r2SCAN meta-GGA predicts that ZrNbRu in I4mm (on the lattice of TaNbRu) (remark: without LO-TO splitting) has a highest-frequency Γ mode without LO–TO splitting of 284 cm-1.
r2SCAN+SOC gives Sr$_{4}$Au$_{4}$BiSb$_{3}$ in P-43m a density of states within about 0.4 eV of the Fermi energy of 0.118 states/eV per atom.